Calculated properties

zinc monoxide (space group P6_3mc, hexagonal), I1 stacking fault on (0001), with 10×10²⁰ free holes per cm³
functional: r2SCAN meta-GGA
normal displacement across the fault (positive for expansion): 0.012 angstrom

electron-impact ion-pair formation of In⁺ and O⁻ from gas-phase InO
functional: ωB97M-V//ωB97X-D3(BJ)
remark: not checked against measurements
Eth (thermochemical, 0 K): 7.65 eV

bare monoclinic ZrO2(-111), ligand transfer O* + CCl4 → O-CCl3* + Cl*, which hands Cl to a top Zr atom (originally bonded to 6 O), 1.33 nm² cell
functional: r2SCAN+rVV10
remark: the ligand ends on another atom
ΔE_ZPE for the reaction, from isolated reactants to product: 0.05 eV

Ru(EtCp)(dmpd) adsorbed on Ru(10-11), dmpd: 2,4-dimethylpentadienyl
functional: rev-vdW-DF2
ΔZPE_ads: -0.16 eV
net QTAIM charge on the adsorbate: -0.15 e
work function change upon adsorption at one adsorbate per 1.59 nm²: -1.52 eV
upper end of the adsorbate's harmonic vibrational spectrum: 3144 1/cm

amorphous In-Ga-Zn-O (In:Ga:Zn = 5:1:3), O atom (bonded to 3 In and 1 Zn; to 3 In without the defect; 3.58 Å from the defect) at an O vacancy holding two H (charge 0; as two H on metals; the missing O was bonded to 3 In and 1 Zn; nearest metals In at 2.0 Å, In at 2.5 Å, Zn at 2.5 Å, In at 2.7 Å and In at 2.8 Å)
functional: r2SCAN meta-GGA
remark: such values missed their lab check; a learned potential made the glass; includes a lasting rearrangement of the glass; the sign means little, as η is near 1
¹⁷O quadrupolar coupling constant C_Q: 3.71 MHz
asymmetry parameter of the nuclear quadrupole interaction: 0.93

Zr5Sb4 (space group P6_3/mcm, hexagonal), r2SCAN structure
functional: DFT (PBEsol)
ρ₀λ product along a (constant mean free path approximation): 27.0 ×10⁻¹⁶ Ω m²
ρ₀λ product along c (constant mean free path approximation): 12.8 ×10⁻¹⁶ Ω m²
constant-mean-free-path ρλ (harmonic mean over the three principal axes): 19.7 ×10⁻¹⁶ Ω m²

H-covered diamond(001)-2×1, reaction H* + H* → H2(g) (recombinative desorption) at the two atoms of one dimer (C-H and C-H), 1.01 nm² cell
functional: transition-state theory on HSE06-D3(BJ)//r2SCAN+rVV10
remark: r2SCAN+rVV10 missed its lab check on barriers; a spin crossing wasn't calculated; its electronic state is in doubt; the saddle may be that of another motion
base-10 logarithm of the barrier-crossing rate constant in s⁻¹ at 700 °C: -7.6
base-10 logarithm of the barrier-crossing rate constant in s⁻¹ at 900 °C: -3.7
base-10 logarithm of the barrier-crossing rate constant in s⁻¹ at 1100 °C: -0.9

hafnium(IV) oxide (space group Pca2_1, orthorhombic), point defect Pd_{i}, in the lowest form on its migration path
functional: HSE06 hybrid DFT
remark: a rival form or path lies close; not checked against measurements
V_rel (q = +2, EF = VBM): 18.8 Å3
trace of the relaxation volume tensor for q = +2, EF at the CBM: 21.6 Å3

aqueous [Al(C4H4O6)(H2O)4]⁺ ion, octahedral, singlet, ligand bound by 1 alcohol O and 1 carboxyl O, protonated at alcohol O and carboxyl O; ligand, in any protonation state: L-tartrate
functional: ωB97M-V/SMD//B3LYP-D4 with no outer waters
HOMO energy: -10.046 eV
lowest virtual orbital energy εL (possibly a diffuse state): 0.416 eV
solvation free energy (continuum model): -508.1 kJ/mol
total dipole moment (COM origin): 25.17 D

the reaction MoO(H2O)(NH)* → MoO(NH)* + H2O* on Mo/N-terminated β-Mo2N(001)
functional: harmonic transition-state theory on optB88-vdW//rev-vdW-DF2
remark: the same calculation in rev-vdW-DF2 missed its lab check on barriers
log10 of the forward rate coefficient in s⁻¹ at 200 °C: 7.9
log10 of the forward rate coefficient in s⁻¹ at 300 °C: 8.9
log10 of the forward rate coefficient in s⁻¹ at 400 °C: 9.6
log10 of the backward rate constant in site⁻¹ s⁻¹ at 300 °C and unit coverages: 8.0

rutile-phase TiO2, (101) film at +2% biaxial strain, space group P1
functional: DD-PBE0 on r2SCAN+rVV10 geometries
remark: not checked against measurements; its symmetry isn't settled
calculated bandgap: 3.10 eV

Ti in place of one Si atom in the top plane of the Si/Ti-terminated C54-TiSi2(131) surface, axes a < b < c
functional: RPBE on rescaled rev-vdW-DF2 geometries
remark: the same calculation in rev-vdW-DF2 missed its lab check on pure metals
substitutional energy of Ti at the Si site (μ_Ti and μ_Si from the pure solids): 0.92 eV
segregation energy E_seg with respect to the same type of site at a depth of 4.6 Å (negative if this site is favoured): 0.08 eV

the reaction Ti(C6H6)* → Ti* + C6H6* on Al-terminated Al3Ti(110)
functional: optB88-vdW//rev-vdW-DF2
remark: this method puts whole depositions too far uphill
reaction energy at infinite separation of the adsorbed species: 1.73 eV

Ir(111) slab, initially bare, with Cl surface coverage of 11.8 atoms per square nanometre, removal of one surface atom as IrCl2(g), 0.76 nm² cell
functional: r2SCAN+rVV10
remark: not checked against measurements; a rebuilt layer, which a real surface needn't reach; an upper bound
E_removal (easiest site found, any ligands from the surface): 3.07 eV

diamond cubic elemental silicon, point defect S_{Si}, in its lowest form at each charge
functional: r2SCAN meta-GGA
(0/+) donor level above the valence band: 0.57 eV
shift per unit pressure of the (+1/0) defect level measured from the valence band edge, ET − EV: -8 meV/GPa
d[EC − ε(+1/0)]/dP: -10 meV/GPa
experiment: Si (Fd-3m): defect level below the conduction band = 0.11 eV (single crystal, for S, donor, neutral S center, infrared absorption)

titanium carbosilicide (space group P6_3/mmc, hexagonal), point defect Co_{Ti}, the lowest of the inequivalent sites
functional: r2SCAN meta-GGA
partial charge on cobalt from Bader analysis: 0.37 e
local magnetic moment on Co: 0.83 Bohr magnetons
V_rel: -5.6 Å3
d_min(Co-C): 2.07 angstrom
d_min(Co-Si): 2.54 angstrom